Computed values

formula & space group & system & functional & remark & computed min. direct gap [eV] & measured \\
\hline
LiCuO2 & Cmcm & - & revPBE & doubtful: the gap is so narrow that the bands may be crossed or inverted & 0.483 & - \\
beta-SiBr4 & - & +1.5% strain along the [001] axis, no transverse cell relaxation & HSE06 & - & 5.394 & - \\
BaAl2ZrO6 & R32 & - & PBE & - & 3.104 & - \\
Y2CdS4 thiospinel & - & biaxially strained by +3% in the (001) plane, cell otherwise fixed & PBE0 & - & 2.830 & - \\
ordered Ba0.5Sr0.5ZrO3 & Amm2 & - & AM05 & - & 3.443 & - \\
K2SrH2Br2 & P4/mmm & using the K2CaH2Br2 cell parameters & rSCAN & - & 3.255 & - \\
alpha-AlF3 & R-3c & - & HSE06@PBE & - & 10.19 & band gap 11.0 eV (approximate value) \\
SnSe2 & - & free-standing 2D crystal, using the SnS2 cell parameters & PBE+D3(BJ) & - & 1.070 & - \\
BiNbSb2O10 & Pm & - & r2SCAN & doubtful: the gap is so narrow that the bands may be crossed or inverted & 0.870 & - \\
Ca2SnO4 & Pbam & - & PBE & - & 2.770 & band gap 5.05 eV \\
ordered Mg0.5Cd0.5Te & P3m1 & - & r2SCAN & - & 1.755 & - \\
ZnZrF6 & Fm-3m & - & PBE+U & - & 6.495 & - \\
Sc4Al3N7 & R-3m & R-3m ordering, 29% unlike pairs & r2SCAN & - & 1.959 & - \\
SnSi3C4 & Amm2 & - & LDA & - & 1.289 & - \\
Cs2SnBr3I3 & Fmm2 & biaxially strained by +2.25% in the (001) plane, cell otherwise fixed & LAK & - & 1.072 & unstrained Cs2SnBr3I3 (cubic, Fm-3m): band gap 1.43 eV \\
BiSbS3 & C2 & +1.2% (100) biaxial strain & HSE06 & - & 2.224 & - \\